DFT results

Compound & System & Method & Shortest Zn-W distance [Å] & Bader charge of the Zn solute [e] & Expansion normal to the boundary, relative to the clean one [Å] \\
\hline
Zn solute at the Σ9 (114)[1$\bar{1}$0] STGB in bcc W & on W sites, solute coverage 1.17 atoms/nm² & DFT (r2SCAN) & 2.59 & -0.39 & -0.07 \\